First-principles data

formula, case, functional, remark, result
3-layer stack of InSe in AbbA CaaC AbbA stacking, "sites lettered from the bottom, anions in capitals", rev-vdW-DF2, not checked against measurements, mean on-site electrostatic potential of layer 2 with respect to that of layer 1 (layers labeled from the bottom) 29.3 mV; mean on-site electrostatic potential of layer 3 with respect to that of layer 2 (layers labeled from the bottom) -29.3 mV
"a stack of α-In2Se3-type In2S3 (fourfold side up), α-In2Se3-type In2S3 (fourfold side down) and α-In2Se3-type In2S3 (fourfold side up) (bottom to top) in AcBbA BcCaB CbAaC stacking", "sites lettered from the bottom, anions in capitals", rev-vdW-DF2, not checked against measurements, mean on-site electrostatic potential of layer 2 with respect to that of layer 1 (layers labeled from the bottom) 25.0 mV; mean on-site electrostatic potential of layer 3 with respect to that of layer 2 (layers labeled from the bottom) 4.9 mV
a 4-layer stack of WSi2N4 in AbBcBbA BcCaCcB AbBcBbA BcCaCcB stacking, "sites lettered from the bottom, anions in capitals", rev-vdW-DF2 with spin-orbit coupling, not checked against measurements, mean on-site electrostatic potential of layer 2 with respect to that of layer 1 (layers labeled from the bottom) 137.3 mV; mean on-site electrostatic potential of layer 3 with respect to that of layer 2 (layers labeled from the bottom) -133.0 mV; mean on-site electrostatic potential of layer 4 with respect to that of layer 3 (layers labeled from the bottom) 132.3 mV
5-layer stack of WSe2 in AbA CaC AcA CaC AcA stacking, "sites lettered from the bottom, anions in capitals", HSE06 on r2SCAN+rVV10 geometries, not checked against measurements, mean on-site electrostatic potential of layer 2 with respect to that of layer 1 (layers labeled from the bottom) 51.1 mV; mean on-site electrostatic potential of layer 3 with respect to that of layer 2 (layers labeled from the bottom) 0.6 mV; mean on-site electrostatic potential of layer 4 with respect to that of layer 3 (layers labeled from the bottom) -0.2 mV; mean on-site electrostatic potential of layer 5 with respect to that of layer 4 (layers labeled from the bottom) -7.5 mV
5-layer stack of H-MoTe2 in AbA BcB CaC AbA BcB stacking, "sites lettered from the bottom, anions in capitals", r2SCAN+rVV10, not checked against measurements, mean on-site electrostatic potential of layer 2 with respect to that of layer 1 (layers labeled from the bottom) -45.1 mV; electron transfer into layer 2 from the underlying layer 1 1.45 ×10¹² cm⁻²; mean on-site electrostatic potential of layer 3 with respect to that of layer 2 (layers labeled from the bottom) -53.4 mV; electron transfer into layer 3 from the underlying layer 2 1.58 ×10¹² cm⁻²; mean on-site electrostatic potential of layer 4 with respect to that of layer 3 (layers labeled from the bottom) -53.8 mV; electron transfer into layer 4 from the underlying layer 3 1.58 ×10¹² cm⁻²
4-layer stack of GaS in AbbA BccB CaaC AbbA stacking, "sites lettered from the bottom, anions in capitals", HSE06 on r2SCAN+rVV10 geometries, not checked against measurements, mean on-site electrostatic potential of layer 2 with respect to that of layer 1 (layers labeled from the bottom) 0.2 mV; mean on-site electrostatic potential of layer 3 with respect to that of layer 2 (layers labeled from the bottom) -7.1 mV; mean on-site electrostatic potential of layer 4 with respect to that of layer 3 (layers labeled from the bottom) -14.0 mV
a 4-layer stack of BN in Ab Bc Cb Ac stacking, "sites lettered from the bottom, anions in capitals", rev-vdW-DF2, not checked against measurements, mean on-site electrostatic potential of layer 2 with respect to that of layer 1 (layers labeled from the bottom) 160.6 mV; mean on-site electrostatic potential of layer 3 with respect to that of layer 2 (layers labeled from the bottom) 0.0 mV; mean on-site electrostatic potential of layer 4 with respect to that of layer 3 (layers labeled from the bottom) -160.6 mV
"stack of α-In2Se3-type Ga2Se3 (fourfold side down), α-In2Se3-type Ga2Se3 (fourfold side down) and α-In2Se3-type Ga2Se3 (fourfold side up) (bottom to top) in AbBcA BaAcB AcBbA stacking", "sites lettered from the bottom, anions in capitals", r2SCAN+rVV10, not checked against measurements, mean on-site electrostatic potential of layer 2 with respect to that of layer 1 (layers labeled from the bottom) -1174.9 mV; electron transfer into layer 2 from the underlying layer 1 -2.77 ×10¹² cm⁻²; mean on-site electrostatic potential of layer 3 with respect to that of layer 2 (layers labeled from the bottom) -1.2 mV; electron transfer into layer 3 from the underlying layer 2 -0.05 ×10¹² cm⁻²
4-layer MoS2 with AbA BcB AbA BcB stacking, "sites lettered from the bottom, anions in capitals", optB86b-vdW, not checked against measurements, mean on-site electrostatic potential of layer 2 with respect to that of layer 1 (layers labeled from the bottom) -48.7 mV; mean on-site electrostatic potential of layer 3 with respect to that of layer 2 (layers labeled from the bottom) 56.6 mV; mean on-site electrostatic potential of layer 4 with respect to that of layer 3 (layers labeled from the bottom) -65.4 mV
3-layer stack of GaSe in AbbA BaaB AbbA stacking, "sites lettered from the bottom, anions in capitals", rev-vdW-DF2 with spin-orbit coupling, not checked against measurements, mean on-site electrostatic potential of layer 2 with respect to that of layer 1 (layers labeled from the bottom) 11.4 mV; mean on-site electrostatic potential of layer 3 with respect to that of layer 2 (layers labeled from the bottom) -11.4 mV
4-layer MoSe2 with AbA CaC AbA BaB stacking, "sites lettered from the bottom, anions in capitals", rev-vdW-DF2, not checked against measurements, mean on-site electrostatic potential of layer 2 with respect to that of layer 1 (layers labeled from the bottom) 61.4 mV; mean on-site electrostatic potential of layer 3 with respect to that of layer 2 (layers labeled from the bottom) -51.9 mV; mean on-site electrostatic potential of layer 4 with respect to that of layer 3 (layers labeled from the bottom) -11.5 mV
"a stack of α-In2Se3 (fourfold side down), α-In2Se3 (fourfold side down) and α-In2Se3 (fourfold side up) (bottom to top) in AbBcA CaAbC BaCcB stacking", "sites lettered from the bottom, anions in capitals", r2SCAN+rVV10, "not checked against measurements; rough, as the gap is nearly or fully closed", mean on-site electrostatic potential of layer 2 with respect to that of layer 1 (layers labeled from the bottom) -1130.2 mV; electron transfer into layer 2 from the underlying layer 1 -5.33 ×10¹² cm⁻²; mean on-site electrostatic potential of layer 3 with respect to that of layer 2 (layers labeled from the bottom) 34.4 mV; electron transfer into layer 3 from the underlying layer 2 -0.62 ×10¹² cm⁻²